Calculated properties

AgPdAs<sub>2</sub>O<sub>7</sub> in C2; DFT-r2SCAN; energy separation to the next valence band of the same spin: 0.14 eV
Rb<sub>3</sub>Pm<sub>3</sub>PaS<sub>8</sub> in R-3m; r²SCAN+rVV10; energy separation to the next valence band of the same spin: 2.25 eV; ΔE to VB top of opposite spin: 2.28 eV
ZnVMoO4 in C2/c; r²SCAN+U; energy separation to the next valence band of the same spin: 0.22 eV
KFe(HPO<sub>3</sub>)<sub>2</sub> in P6<sub>3</sub>mc; r²SCAN+U; energy separation to the next valence band of the same spin: 0.00 eV
K<sub>2</sub>SrNpTe<sub>4</sub> in P2/m; r²SCAN+rVV10; energy separation to the next valence band of the same spin: 0.14 eV
MgFe<sub>3</sub>(P<sub>2</sub>O<sub>7</sub>)<sub>2</sub> in P2<sub>1</sub>/c; r²SCAN+U; energy separation to the next valence band of the same spin: 0.00 eV; ΔE to VB top of opposite spin: 0.80 eV
MgMn<sub>4</sub>O<sub>8</sub> in Pm; r²SCAN+U; energy separation to the next valence band of the same spin: 0.06 eV
Cs<sub>3</sub>LiV<sub>2</sub>Cl<sub>9</sub> in C2/m; r²SCAN+U+rVV10; energy separation to the next valence band of the same spin: 0.41 eV
CeAc<sub>2</sub>N<sub>3</sub> in Cmc2<sub>1</sub>; DFT-r2SCAN; energy separation to the next valence band of the same spin: 1.31 eV
EuLu<sub>2</sub>O<sub>4</sub> in Pnma; DFT-r2SCAN; energy separation to the next valence band of the same spin: 0.00 eV
CsSr<sub>2</sub>PuO<sub>5</sub> in Immm; DFT-r2SCAN; energy separation to the next valence band of the same spin: 0.12 eV
MnSnF<sub>4</sub> in C2/c; r²SCAN+U; energy separation to the next valence band of the same spin: 0.20 eV
CuNi<sub>2</sub>Ge<sub>4</sub>O<sub>12</sub> in P-1; r²SCAN+U; energy separation to the next valence band of the same spin: 0.00 eV
Rb<sub>4</sub>Ac<sub>3</sub>PuO<sub>8</sub> in R-3m; DFT-r2SCAN; energy separation to the next valence band of the same spin: 0.11 eV; ΔE to VB top of opposite spin: 2.61 eV
Cs<sub>2</sub>HgOsF<sub>6</sub> in C2/m; DFT-r2SCAN; energy separation to the next valence band of the same spin: 1.99 eV; ΔE to VB top of opposite spin: 0.61 eV
Np2H2IBr3 in P3m1; r²SCAN+rVV10; energy separation to the next valence band of the same spin: 0.00 eV; ΔE to VB top of opposite spin: 0.00 eV